Q: What does r²SCAN+rVV10 give for a freestanding (100) film of orthorhombic TiO2 (brookite, space group Pbca) with a thickness of 6 cation layers (indexed with a = 9.2 Å, b = 5.4 Å, c = 5.1 Å, 1 × (3 O → 2 N) per face per 28 Å² cell) (remark: not checked against measurements)?
A: The mean surface M–(μ_3-N) bond distance is 1.92 Å, the average q_Bader of surface N bound to 3 cations is -1.27 e, the mean surface M–(μ_4-N) bond distance is 2.06 Å, the average q_Bader of surface N bound to 4 cations is -1.54 e, the mean surface M–(μ_2-O) bond distance is 1.86 Å and the average q_Bader of surface O bound to 2 cations is -1.09 e.

Q: What does r²SCAN+rVV10 give for an unsupported (101) nanosheet comprising 5 cationic layers of t-ZrO2 (P42/nmc) (indexed with a = 3.6 Å, b = 3.6 Å, c = 5.2 Å, 1 × (3 O → 2 N) per face per 45 Å² cell) (remark: not checked against measurements; it may have no barrier to the lower form; only metastable)?
A: The mean M–(μ_3-N) bond distance on the face with the higher vacuum energy level is 2.12 Å, the average net Bader charge of N with 3 cation neighbors at the face with the higher E_vac is -1.65 e, the mean M–(μ_2-O) bond distance on the face with the higher vacuum energy level is 2.03 Å, the average net Bader charge of O with 2 cation neighbors at the face with the higher E_vac is -1.33 e, the mean M–(μ_3-O) bond distance on the face with the higher vacuum energy level is 2.20 Å and the average net Bader charge of O with 3 cation neighbors at the face with the higher E_vac is -1.36 e.